Computed values

5-layer stack of BN in Ab Ba Ac Cb Bc stacking, sites labeled bottom to top, uppercase for anions and lowercase for cations; rev-vdW-DF2 (remark: not checked against measurements); V_2 − V_1 (mean electrostatic potential at each layer's atoms, layers numbered from the bottom) 30.7 mV; V_3 − V_2 (mean electrostatic potential at each layer's atoms, layers numbered from the bottom) 139.7 mV; V_4 − V_3 (mean electrostatic potential at each layer's atoms, layers numbered from the bottom) 138.0 mV; V_5 − V_4 (mean electrostatic potential at each layer's atoms, layers numbered from the bottom) -24.3 mV
aluminum nitride (AlN) in P6_3mc, #186, ordered alloy with Sn substituting for 1 of 8 Al atoms, B4 parent lattice, cell formula Al7SnN8, cell symmetry P3m1, total charge 0, tensile axis [0001], uniaxial stress conditions; r²SCAN (remark: run without spin, though a magnetic state lies lower at the highest stress); minimum Al–N distance at maximum stress among atoms that are neighbors in the unstrained crystal 1.86 angstrom; d_max(Al–N) at peak stress over pairs that are neighbors at zero strain 2.36 angstrom; minimum Sn–N distance at maximum stress among atoms that are neighbors in the unstrained crystal 2.11 angstrom; d_max(Sn–N) at peak stress over pairs that are neighbors at zero strain 2.64 angstrom
tetragonal perovskite barium titanate, magnesium interstitial, under the most favourable growth conditions for the dopant, Δμ_Mg = -0.55 eV relative to the elemental phase; r²SCAN with HSE06 band edges (remark: the perfect host is probably unstable at 0 K; a lower state may be missing; not checked against measurements); formation energy in the +2 charge state with the Fermi level at the valence band maximum -3.53 eV; formation energy (EF = Eg/2) -0.22 eV
the aqueous conversion of [Zn(NH2OH)2(H2O)4]²⁺ (octahedral, singlet, ligand bound by 1 O on N and 1 amine N, protonated at O on N and amine N) to [Zn(NH2OH)2(H2O)3]²⁺ (trigonal bipyramidal, singlet, ligand bound by 1 O on N and 1 amine N, protonated at O on N and amine N), balanced by liquid water; ligand, in any protonation state: hydroxylamine; r²SCAN-D4/SMD//B3LYP-D4 with no outer waters (remark: not checked against measurements; a structure keeps a stray imaginary mode); Gibbs energy change under standard-state conditions at 25 °C 17.0 kJ mol⁻¹
polar o-phase of ZrO2 (Pca2₁), (111) orientation, -1% biaxial strain, uniform P reversal, polar ↔ spacer layer exchange; LDA (remark: the same calculation in r2SCAN+rVV10 missed its lab check; real films switch at far lower fields); intrinsic coercive field from the maximum slope of the switching path, forward 10.6 MV/cm; backward intrinsic coercive field (maximum-slope estimate from the switching path) 10.6 MV/cm
amorphous In-Zn oxide (In:Zn = 1:1), Zn atom (bonded to 4 O; 3.89 Å from the defect) at interstitial H (charge -1; as a hydroxyl; nearest metals In at 2.6 Å, In at 2.7 Å, In at 2.7 Å, Zn at 2.9 Å and Zn at 3.1 Å); HSE06 on r²SCAN geometries (remark: such values missed their lab check; a learned potential made the glass; metals trap two of the electrons, and in HSE06 such forms are almost never as stable as charge +1; includes a lasting rearrangement of the glass); ⁶⁷Zn quadrupole coupling C_Q (eQV_zz/h) 37.8 MHz
antipolar o-ZrO2 (Pbca) with 12.5% Y cation substitution compensated by 3.12% vacancies on the O sublattice, fully relaxed, single Zr28Y4O62 SQS; r²SCAN+rVV10; short lattice constant of the pseudocubic cell 5.082 angstrom; median of the three pseudocubic lattice parameters 5.144 angstrom; maximum pseudocubic lattice parameter 5.272 angstrom
gas-phase reaction InCl3(thf) → InCl3 + THF, thf: tetrahydrofuran; a collision-limit estimate on PBE0-D3(BJ) (remark: not checked against measurements); log10 of an upper bound on the high-pressure rate constant in s⁻¹ at 200 °C 6.4; log10 of an upper bound on the high-pressure rate constant in s⁻¹ at 300 °C 8.4; log10 of an upper bound on the high-pressure rate constant in s⁻¹ at 400 °C 9.8
N adatom on Mo(110) precovered with 12.5 NH per nm², lateral cell area: 1.12 nm²; r²SCAN+rVV10//rev-vdW-DF2 (remark: the same calculation in rev-vdW-DF2 missed its lab check on clean surfaces); ΔE_form (ref. NH3(g) and H2(g)) -0.32 eV; ΔE_ads relative to the clean surface (positive = weaker adsorption) 0.63 eV
gaseous Hf(OH)2⁻, doublet, anion of: dihydroxohafnium; ωB97X-D3(BJ); distance from the hafnium centre to a ligand oxygen atom 1.986 angstrom; θ(O–Hf–O) 178 deg
amorphous Al2O3 with 7.2 OH per nm², MoO2Cl2 adsorbed on a full inhibitor layer of bis(dimethylamino)dimethylsilane (bound by SiMe2(NMe2)2 + H* → SiC4H12N* + C2H7N; 1.8 per nm²), 1.11 nm² cell; transition-state theory on optB88-vdW//r²SCAN+rVV10 (remark: not checked against measurements; one patch of a glass that a learned potential made; the slab has a lower form; with estimated vibrations); Arrhenius activation energy of molecular desorption at 400 °C 1.44 eV; log10(k_des/s⁻¹) for molecular desorption at 250 °C 3.9; log10(k_des/s⁻¹) for molecular desorption at 400 °C 7.0; log10(k_des/s⁻¹) for molecular desorption at 550 °C 9.0
Ru(0001) (clean surface), reaction MoO2Cl2 → MoOCl2* + O* at a full inhibitor layer of acetic acid (bound by AcOH → C2H3O2* + ½ H2; 7.6 per nm²), slab cell with a surface area of 1.57 nm²; r²SCAN+rVV10 (remark: the inhibitors move aside, over an unknown barrier); Bader charge on the reacting Ru atom in the transition state 0.28 e; Bader charge on the reacting Mo atom in the transition state 2.39 e; Bader charge on the reacting O atom in the transition state -0.99 e
gas-phase reaction ZrCp2Cl2 + H2O → ZrCpCl2(OH) + CpH; PBE0-D3(BJ); imaginary frequency of the transition state (absolute value) 1106 1/cm; dTS(O-H), breaking bond 1.302 angstrom; dTS(Zr-C), breaking bond 3.728 angstrom; C-H distance of the forming bond at the TS 1.342 angstrom; Zr-O distance of the forming bond at the TS 2.077 angstrom
copper (Cu) in Fm-3m, #225, hydrogen interstitial, ground-state configuration along the migration path; GGA-PBEsol (remark: this method missed its lab check); isotropic elastic dipole (positive for lattice expansion) 2.7 eV
4H-silicon carbide, fluorine interstitial adjacent to an oxygen interstitial, 4H polytype, charge +1, on the C site with 4 Si at 1.88 to 1.90 Å, atom: O with 1 C at 1.40 Å and 2 Si at 1.74 to 1.86 Å, part of the defect; HSE06 ΔSCF on r²SCAN geometries (remark: such values missed their lab check); O 1s binding energy minus that of oxygen substituting for carbon in charge state +2 0.03 eV
amorphous 5:1:3 indium-gallium-zinc oxide, O atom (bonded to 4 In; 3.73 Å from the defect) at an O vacancy holding two H (charge +2; as one H on metal and a hydroxyl; the missing O was bonded to 3 In and 1 Zn; nearest metals In at 2.0 Å, In at 2.5 Å, In at 2.6 Å, Zn at 2.6 Å and In at 3.6 Å); r²SCAN (remark: not checked against measurements; a learned potential made the glass; without the cell's charged background, about 0.2 eV higher per unit of positive charge; with the core hole its sign may differ); initial-state O 1s core-level binding energy shift relative to the O average in the defect-free film 0.17 eV; change in the atom's initial-state O 1s binding energy on introducing the defect 0.10 eV